DFT results

crystal & space group & method & calculated bandgap [eV] \\
\hline
Na2MgZn2Se4 & C2/m, No. 12 & HSE06 & 2.42 \\